The (010) face of Zr3HfMg2N6 (space group C2/m, monoclinic) (14.3 Å film) was studied in DFT-r2SCAN, where its density of states within about 0.2 eV of the Fermi level equals 0.325 states/eV per atom.
An isolated sheet of Bi2Te3-type indium(III) telluride (2 layers) was studied in optB88-vdW, where its density of states within about 0.2 eV of the Fermi level equals 0.401 states/eV per atom.
Within DFT (LDA), the (11-20) face of AlCuTi (space group P-6m2, hexagonal) (6.3 Å film) is found to have a density of states within about 0.2 eV of the Fermi level of 1.099 states/eV per atom.
The (110) surface of Ta5Rh (space group P4/mmm) (9.2 Å film) was studied in MS-B86bl, where its density of states within about 0.2 eV of the Fermi level equals 1.004 states/eV per atom.
The (001) face of W6Ta5Hf (space group Immm, orthorhombic) (20.5 Å film) was studied in DFT-PBEsol, where its density of states within about 0.2 eV of the Fermi level equals 0.898 states/eV per atom.
The (001) surface of EuGa (space group C2/m) (10.5 Å film) was studied in DFT-PBEsol (remark: doubtful), where its density of states within about 0.2 eV of the Fermi level equals 1.448 states/eV per atom.
The (110) face of Heusler InCu2Ce (4.7 Å film) was studied in LDA+SOC, where its density of states within about 0.2 eV of the Fermi level equals 3.019 states/eV per atom, its largest spin moment on one atom equals 0.728 μB and its largest orbital moment on one atom, in size equals 1.066 μB.
Within DFT-HSE06, a (100) film of YZrGe (about 8 Å thick (on the ordered crystal's own axes)) is found to have a density of states within about 0.2 eV of the Fermi level of 0.721 states/eV per atom.
The (001) surface of Ti3Cu2Al4 (space group C2/m) (6.8 Å film) was studied in optB88-vdW, where its density of states within about 0.2 eV of the Fermi level equals 0.785 states/eV per atom.
Within DFT-HSE06, Y3PBi2 (space group P-3m1) is found to have a density of states within about 0.2 eV of the Fermi level of 0.156 states/eV per atom.
Within DFT-PBEsol, the (100) face of FeUAs2 (space group P4/nmm, tetragonal) (3.9 Å film) (remark: doubtful) is found to have a density of states within about 0.2 eV of the Fermi level of 1.476 states/eV per atom, a spin polarisation near the Fermi level of 60.35 % and a largest spin moment on one atom of 1.118 μB.
Within DFT-r2SCAN, the (11-20) face of GaPtBa2 (space group R3m, rhombohedral) (6.7 Å film) is found to have a density of states within about 0.2 eV of the Fermi level of 1.069 states/eV per atom.
Within DFT-PBEsol, Sr4S3 (space group R-3m, rhombohedral) is found to have a density of states within about 0.2 eV of the Fermi level of 0.319 states/eV per atom, a shear modulus (Hill average) of 19.79 GPa, a Young's modulus (Hill average) of 50.67 GPa, an elastic constant C11 of 69.85 GPa, an elastic constant C12 of 23.71 GPa and an elastic constant C13 of 22.09 GPa.
The (100) face of V5Si (space group Cmmm, orthorhombic) (8.1 Å film) was studied in optB88-vdW, where its density of states within about 0.2 eV of the Fermi level equals 1.011 states/eV per atom.
The (110) face of In5Pt (space group I4/mcm, tetragonal) (10.5 Å film) was studied in optPBE-vdW, where its density of states within about 0.2 eV of the Fermi level equals 0.553 states/eV per atom.
Within DFT-r2SCAN, the (10-10) face of Al4NiRh2Ir (space group R-3m, rhombohedral) (3.6 Å film) is found to have a density of states within about 0.2 eV of the Fermi level of 0.340 states/eV per atom.
Within DFT-HSE06, the (001) face of Cu4Y3Si2 (space group C2/m, monoclinic) (7.7 Å film) is found to have a density of states within about 0.2 eV of the Fermi level of 0.369 states/eV per atom.
Within HISS, PdGaAl (space group I4mm) is found to have a density of states within about 0.2 eV of the Fermi level of 0.182 states/eV per atom and a mean Fermi velocity of 13.11 10⁵ m/s.
Within DFT-PBEsol, the (110) face of NbCs2Br2I4 (space group C2/m, monoclinic) (20.4 Å film) is found to have a density of states within about 0.2 eV of the Fermi level of 1.051 states/eV per atom.
Within DFT-r2SCAN, a (0001) film of Co (about 15 Å thick, with Cu for the outermost Co) is found to have a density of states within about 0.2 eV of the Fermi level of 0.741 states/eV per atom and a largest spin moment on one atom of 1.984 μB.
Within AM05, the (10-10) surface of NbV5 (space group P-3m1) (3.7 Å film) is found to have a density of states within about 0.2 eV of the Fermi level of 1.710 states/eV per atom.
Within DFT (LDA), the (110) surface of TaWMo2 (space group P4/mmm) (9.0 Å film) is found to have a density of states within about 0.2 eV of the Fermi level of 0.775 states/eV per atom.
HgLi2HF6 (space group C2/m, monoclinic) was studied in DFT-PBEsol, where its density of states within about 0.2 eV of the Fermi level equals 0.314 states/eV per atom, its shear modulus (Hill average) equals 22.73 GPa, its Young's modulus (Hill average) equals 59.07 GPa, its Poisson's ratio (Hill average) equals 0.299, its longitudinal speed of sound in a polycrystal equals 3.968 km/s and its transverse speed of sound in a polycrystal equals 2.123 km/s.
Within vdW-DF3-opt2, the (10-10) face of Al3CuNi2Y3 (space group P-62m, hexagonal) (6.0 Å film) is found to have a density of states within about 0.2 eV of the Fermi level of 0.728 states/eV per atom.
Within HSEsol, Ni3B (space group Cmcm) is found to have a density of states within about 0.2 eV of the Fermi level of 0.381 states/eV per atom.
The (11-20) face of Sn4AuCo (space group R-3m, rhombohedral) (13.4 Å film) was studied in DFT-HSE06, where its density of states within about 0.2 eV of the Fermi level equals 0.332 states/eV per atom.
Within DFT-r2SCAN, the (001) face of ZrHf2Sc8 (space group P-1, triclinic) (13.7 Å film) is found to have a density of states within about 0.2 eV of the Fermi level of 1.473 states/eV per atom.
ZrHfB4 (space group P6/mmm, hexagonal) was studied in BEEF-vdW, where its density of states within about 0.2 eV of the Fermi level equals 0.110 states/eV per atom.
The (110) face of NiCrN2 (space group I-42d, tetragonal) (4.5 Å film) was studied in DFT (LDA), where its density of states within about 0.2 eV of the Fermi level equals 0.618 states/eV per atom, its spin polarisation near the Fermi level equals 22.74 % and its largest spin moment on one atom equals 0.590 μB.
A film with its surfaces parallel to the (100) planes of Sn2AgLa2 (about 8 Å thick (on the ordered crystal's own axes)) was studied in DFT-r2SCAN, where its density of states within about 0.2 eV of the Fermi level equals 0.698 states/eV per atom.
Within DFT-r2SCAN, the (101) face of Ni2WTi3 (space group P4/mmm, tetragonal) (11.7 Å film) is found to have a density of states within about 0.2 eV of the Fermi level of 1.126 states/eV per atom.
Within DFT-HSE06, the (110) face of Au3Ca2Sr (space group P4/mmm, tetragonal) (12.9 Å film) is found to have a density of states within about 0.2 eV of the Fermi level of 0.604 states/eV per atom.